* TiWMoIr (F-43m, #216): DFT-PBEsol bulk modulus B0 277 GPa
* Ga6Sb3Se2S (C2/m, #12): vdW-DF-cx mean density of states in a window of roughly ±0.4 eV centred on EF 0.380 states/eV per atom
* Al5PBi2Sb2 (R3m), -0.8% biaxial strain in the (0001) plane: DFT (LDA) E_strained − E_unstrained 1.341 meV/atom, mean in-plane stress (negative in compression) -0.946 GPa
* lithium stannate (Li2SnO3) (Cmmm, #65), ε_[100] = +1.2%, uniaxial: DFT-r2SCAN lowest Γ-point phonon frequency excluding acoustic modes (imaginary reported as negative) 252.7 cm^-1
* potassium niobium oxide (KNbO3) (R-3, #148): DD-r2SCANH calculated bandgap energy 6.83 eV
* Mg3RhCd2 (P4/mmm, #123): PET-OMAD-S (machine-learned potential) (remark: without LO-TO splitting) highest phonon wavenumber at q = 0 (without LO–TO splitting) 318 cm^-1
* YRu2GeP (I4mm, #107): DFT-PBEsol ΔEf -0.94 eV/atom
* wurtzite ZnO (P63mc), +1.6% biaxial strain in the (10-10) plane: DFT-r2SCAN unit-cell edge length c 5.314 Å, calculated density 5.608 g cm⁻³, nearest-neighbor distance averaged over all atoms 1.984 Å, minimum distance from O to its nearest neighbors 1.984 Å, first-shell O bond distance (max.) 1.990 Å, (10-10) out-of-plane strain -1.729 % [observed: unstrained ZnO (P63mc): density 5.6 g/cm³ (pigment); unstrained ZnO (wurtzite, P63mc): a = 3.24, c = 5.19 Å (varistor ceramic main phase, small amount of Co dissolved)]